crystal	space group	theory	result
SnPdLi2	F-43m	r2SCAN meta-GGA	phonon-limited resistivity at 300 K along the most conductive direction (r2SCAN) 8.32 uOhm cm; maximum-to-minimum directional resistivity ratio from the r²SCAN functional 1; electrical resistivity due to phonon scattering at 77 K, calculated with Ziman's formula and the r2SCAN functional 1.45 uOhm cm; r2SCAN phonon-limited TCR at 300 K 0.37 % per K; Drude relaxation time at 300 K (r2SCAN) 10.9 fs; unscreened plasma frequency ω_p from the r²SCAN functional 7.33 eV
NiH	P6_3/mmc	r2SCAN meta-GGA	phonon-limited resistivity at 300 K along the most conductive direction (r2SCAN) 5.31 uOhm cm; maximum-to-minimum directional resistivity ratio from the r²SCAN functional 1.08; electrical resistivity due to phonon scattering at 77 K, calculated with Ziman's formula and the r2SCAN functional 0.39 uOhm cm; phonon-limited temperature coefficient of resistivity α (300 K) 0.55 % per K; Drude relaxation time at 300 K (r2SCAN) 27.5 fs; unscreened plasma frequency ω_p from the r²SCAN functional 5.64 eV
Pt4Mg2Si	P4/mmm	r2SCAN meta-GGA	phonon-limited resistivity at 300 K along the most conductive direction (r2SCAN) 5.31 uOhm cm; maximum-to-minimum directional resistivity ratio from the r²SCAN functional 1.21; electrical resistivity due to phonon scattering at 77 K, calculated with Ziman's formula and the r2SCAN functional 1.09 uOhm cm; r2SCAN phonon-limited TCR at 300 K 0.36 % per K; Drude relaxation time at 300 K (r2SCAN) 20.8 fs; unscreened plasma frequency ω_p from the r²SCAN functional 6.26 eV
CaGa2	P63/mmc	r2SCAN meta-GGA	phonon-limited resistivity at 300 K along the most conductive direction (r2SCAN) 25.82 uOhm cm; maximum-to-minimum directional resistivity ratio from the r²SCAN functional 2.12; electrical resistivity due to phonon scattering at 77 K, calculated with Ziman's formula and the r2SCAN functional 4.86 uOhm cm; r2SCAN phonon-limited TCR at 300 K 0.362 % per K; Drude relaxation time at 300 K (r2SCAN) 42.6 fs; unscreened plasma frequency ω_p from the r²SCAN functional 1.91 eV
CaRuGe	P4/nmm	r2SCAN meta-GGA	phonon-limited resistivity at 300 K along the most conductive direction (r2SCAN) 34.83 uOhm cm; maximum-to-minimum directional resistivity ratio from the r²SCAN functional 5.49; electrical resistivity due to phonon scattering at 77 K, calculated with Ziman's formula and the r2SCAN functional 7.61 uOhm cm; r2SCAN phonon-limited TCR at 300 K 0.36 % per K; Drude relaxation time at 300 K (r2SCAN) 21.4 fs; unscreened plasma frequency ω_p from the r²SCAN functional 2.19 eV
Sc2ON	R-3m	r2SCAN meta-GGA	phonon-limited resistivity at 300 K along the most conductive direction (r2SCAN) 10.35 uOhm cm; maximum-to-minimum directional resistivity ratio from the r²SCAN functional 1.3; electrical resistivity due to phonon scattering at 77 K, calculated with Ziman's formula and the r2SCAN functional 0.33 uOhm cm; r2SCAN phonon-limited TCR at 300 K 0.50 % per K; Drude relaxation time at 300 K (r2SCAN) 13.3 fs; unscreened plasma frequency ω_p from the r²SCAN functional 5.73 eV
Au4Ba2H	P-6m2	r2SCAN meta-GGA	phonon-limited resistivity at 300 K along the most conductive direction (r2SCAN) 24.13 uOhm cm; maximum-to-minimum directional resistivity ratio from the r²SCAN functional 7.2; electrical resistivity due to phonon scattering at 77 K, calculated with Ziman's formula and the r2SCAN functional 7.09 uOhm cm; r2SCAN phonon-limited TCR at 300 K 0.373 % per K; Drude relaxation time at 300 K (r2SCAN) 12.5 fs; unscreened plasma frequency ω_p from the r²SCAN functional 3.39 eV
SnKC3Sb	P-3m1	r2SCAN meta-GGA	phonon-limited resistivity at 300 K along the most conductive direction (r2SCAN) 10.44 uOhm cm; maximum-to-minimum directional resistivity ratio from the r²SCAN functional 231.20; electrical resistivity due to phonon scattering at 77 K, calculated with Ziman's formula and the r2SCAN functional 2.51 uOhm cm; r2SCAN phonon-limited TCR at 300 K 0.539 % per K; Drude relaxation time at 300 K (r2SCAN) 39.3 fs; unscreened plasma frequency ω_p from the r²SCAN functional 2.82 eV
Pd2MgLi	Fm-3m	r2SCAN meta-GGA	phonon-limited resistivity at 300 K along the most conductive direction (r2SCAN) 2.99 uOhm cm; maximum-to-minimum directional resistivity ratio from the r²SCAN functional 1; ρ_ph(77 K) from Ziman's resistivity formula 0.51 uOhm cm; r2SCAN phonon-limited TCR at 300 K 0.37 % per K; Drude relaxation time at 300 K (r2SCAN) 37.0 fs; unscreened plasma frequency ω_p from the r²SCAN functional 6.64 eV
BaPdSn3	I4mm	r2SCAN meta-GGA	phonon-limited resistivity at 300 K along the most conductive direction (r2SCAN) 17.30 uOhm cm; maximum-to-minimum directional resistivity ratio from the r²SCAN functional 1.62; electrical resistivity due to phonon scattering at 77 K, calculated with Ziman's formula and the r2SCAN functional 4.05 uOhm cm; r2SCAN phonon-limited TCR at 300 K 0.35 % per K; electron mean free time in the Drude model at 300 K 11.7 fs; unscreened plasma frequency ω_p from the r²SCAN functional 4.60 eV
NaSn	P4/mmm	r2SCAN meta-GGA	phonon-limited resistivity at 300 K along the most conductive direction (r2SCAN) 15.26 uOhm cm; maximum-to-minimum directional resistivity ratio from the r²SCAN functional 2.34; electrical resistivity due to phonon scattering at 77 K, calculated with Ziman's formula and the r2SCAN functional 4.32 uOhm cm; r2SCAN phonon-limited TCR at 300 K 0.339 % per K; Drude relaxation time at 300 K (r2SCAN) 4.3 fs; unscreened plasma frequency ω_p from the r²SCAN functional 7.76 eV
Ti2P	P-62m	r2SCAN meta-GGA	phonon-limited resistivity at 300 K along the most conductive direction (r2SCAN) 131.07 uOhm cm
Ta3ReTc2	P4/mmm	r2SCAN meta-GGA	phonon-limited resistivity at 300 K along the most conductive direction (r2SCAN) 4.00 uOhm cm; maximum-to-minimum directional resistivity ratio from the r²SCAN functional 1.07; electrical resistivity due to phonon scattering at 77 K, calculated with Ziman's formula and the r2SCAN functional 0.51 uOhm cm; r2SCAN phonon-limited TCR at 300 K 0.37 % per K; Drude relaxation time at 300 K (r2SCAN) 46.2 fs; unscreened plasma frequency ω_p from the r²SCAN functional 5.09 eV
ZnPd5Se	P4/mmm	r2SCAN meta-GGA	phonon-limited resistivity at 300 K along the most conductive direction (r2SCAN) 21.30 uOhm cm; maximum-to-minimum directional resistivity ratio from the r²SCAN functional 1.64; ρ_ph(77 K) from Ziman's resistivity formula 5.72 uOhm cm; r2SCAN phonon-limited TCR at 300 K 0.348 % per K; Drude relaxation time at 300 K (r2SCAN) 19.5 fs; unscreened plasma frequency ω_p from the r²SCAN functional 2.95 eV
ThB2	P6/mmm	r2SCAN meta-GGA	phonon-limited resistivity at 300 K along the most conductive direction (r2SCAN) 12.66 uOhm cm; maximum-to-minimum directional resistivity ratio from the r²SCAN functional 1.16; electrical resistivity due to phonon scattering at 77 K, calculated with Ziman's formula and the r2SCAN functional 1.42 uOhm cm; r2SCAN phonon-limited TCR at 300 K 0.46 % per K; Drude relaxation time at 300 K (r2SCAN) 17.4 fs; unscreened plasma frequency ω_p from the r²SCAN functional 4.49 eV
hexagonal SnNi3	-	r2SCAN meta-GGA	phonon-limited resistivity at 300 K along the most conductive direction (r2SCAN) 6.96 uOhm cm; maximum-to-minimum directional resistivity ratio from the r²SCAN functional 2.47; electrical resistivity due to phonon scattering at 77 K, calculated with Ziman's formula and the r2SCAN functional 1.68 uOhm cm; r2SCAN phonon-limited TCR at 300 K 0.365 % per K; Drude relaxation time at 300 K (r2SCAN) 25.7 fs; unscreened plasma frequency ω_p from the r²SCAN functional 4.06 eV
β1-NiZn	P4/mmm	r2SCAN meta-GGA	phonon-limited resistivity at 300 K along the most conductive direction (r2SCAN) 2.55 uOhm cm; maximum-to-minimum directional resistivity ratio from the r²SCAN functional 1.95; ρ_ph(77 K) from Ziman's resistivity formula 0.59 uOhm cm; r2SCAN phonon-limited TCR at 300 K 0.36 % per K; Drude relaxation time at 300 K (r2SCAN) 31.0 fs; unscreened plasma frequency ω_p from the r²SCAN functional 6.47 eV
NbP	P-6m2	r2SCAN meta-GGA	phonon-limited resistivity at 300 K along the most conductive direction (r2SCAN) 14.54 uOhm cm; maximum-to-minimum directional resistivity ratio from the r²SCAN functional 2.2; ρ_ph(77 K) from Ziman's resistivity formula 1.82 uOhm cm; r2SCAN phonon-limited TCR at 300 K 0.42 % per K; Drude relaxation time at 300 K (r2SCAN) 44.5 fs; unscreened plasma frequency ω_p from the r²SCAN functional 2.19 eV
Re2Ca3N6	I4/mmm	r2SCAN meta-GGA	phonon-limited resistivity at 300 K along the most conductive direction (r2SCAN) 55.88 uOhm cm; maximum-to-minimum directional resistivity ratio from the r²SCAN functional 17.15; electrical resistivity due to phonon scattering at 77 K, calculated with Ziman's formula and the r2SCAN functional 12.21 uOhm cm; r2SCAN phonon-limited TCR at 300 K 0.384 % per K; Drude relaxation time at 300 K (r2SCAN) 3.6 fs; unscreened plasma frequency ω_p from the r²SCAN functional 4.07 eV
ZnNi2La2	Immm	r2SCAN meta-GGA	phonon-limited resistivity at 300 K along the most conductive direction (r2SCAN) 56.91 uOhm cm
HfAl2	Fd-3m	r2SCAN meta-GGA	phonon-limited resistivity at 300 K along the most conductive direction (r2SCAN) 23.32 uOhm cm; maximum-to-minimum directional resistivity ratio from the r²SCAN functional 1; ρ_ph(77 K) from Ziman's resistivity formula 3.40 uOhm cm; r2SCAN phonon-limited TCR at 300 K 0.374 % per K; Drude relaxation time at 300 K (r2SCAN) 44.1 fs; unscreened plasma frequency ω_p from the r²SCAN functional 2.18 eV
TlCdYCa	F-43m	r2SCAN meta-GGA	phonon-limited resistivity at 300 K along the most conductive direction (r2SCAN) 17.89 uOhm cm; maximum-to-minimum directional resistivity ratio from the r²SCAN functional 1; electrical resistivity due to phonon scattering at 77 K, calculated with Ziman's formula and the r2SCAN functional 3.71 uOhm cm; r2SCAN phonon-limited TCR at 300 K 0.345 % per K; Drude relaxation time at 300 K (r2SCAN) 15.9 fs; unscreened plasma frequency ω_p from the r²SCAN functional 4.15 eV
B2 CdY	Pm-3m	r2SCAN meta-GGA	phonon-limited resistivity at 300 K along the most conductive direction (r2SCAN) 27.63 uOhm cm; maximum-to-minimum directional resistivity ratio from the r²SCAN functional 1; electrical resistivity due to phonon scattering at 77 K, calculated with Ziman's formula and the r2SCAN functional 5.60 uOhm cm; r2SCAN phonon-limited TCR at 300 K 0.346 % per K; Drude relaxation time at 300 K (r2SCAN) 9.2 fs; unscreened plasma frequency ω_p from the r²SCAN functional 4.40 eV
Ni2HfSi2	I4/mmm	r2SCAN meta-GGA	phonon-limited resistivity at 300 K along the most conductive direction (r2SCAN) 8.35 uOhm cm; maximum-to-minimum directional resistivity ratio from the r²SCAN functional 1.85; electrical resistivity due to phonon scattering at 77 K, calculated with Ziman's formula and the r2SCAN functional 1.76 uOhm cm; r2SCAN phonon-limited TCR at 300 K 0.376 % per K; Drude relaxation time at 300 K (r2SCAN) 13.4 fs; unscreened plasma frequency ω_p from the r²SCAN functional 5.51 eV